First-principles data

Compound	Space group	Case	Functional	Result
Cd2ScSbO6	P21/c	-	r2SCAN	formation enthalpy -2.09 eV atom⁻¹
PrTaO4	P21/c, #14	-	r2SCAN+rVV10	crystal density 8.02 g/cm3; energy above the lowest-energy combination of other phases 13 meV per atom
(100)-oriented Ag2CdGeTe2Se2 surface	C2, #5	-	the study of adsorption in HSE06 (starting from r2SCAN+rVV10's structures)	HSE06 adsorption energy of CO -0.08 eV
RbGdMo2O8	Pbcn, #60	-	r2SCAN	crystal density 4.70 g/cm3; energy above the lowest-energy combination of other phases -33 meV per atom; atomisation energy per atom 5.85 eV atom⁻¹
Ag2HgGeTe4	I-4, #82	-	r2SCANh	formation enthalpy -0.17 eV atom⁻¹
Ti4TaN4	I4/m, #87	interstitial Cl atom	r2SCAN	change in total magnetic moment of the cell on adding one Cl atom 0.00 μ_B
Cs3Sr2Cl7	I4/mmm	-	r2SCAN	crystal density 2.99 g/cm3; energy above the lowest-energy combination of other phases 13 meV per atom; atomisation energy per atom 3.79 eV atom⁻¹
ZrMo2O8	C2/m, #12	Mo on the Zr site	the study of a defect in HSE06 (with r2SCAN+rVV10's lattice and size correction)	EC − ED (HSE06) 1.51 eV; HSE06 acceptor ionisation energy of the defect, measured from the top of the valence band 3.35 eV; HSE06 depth of the defect's deepest level from the nearer band edge 1.99 eV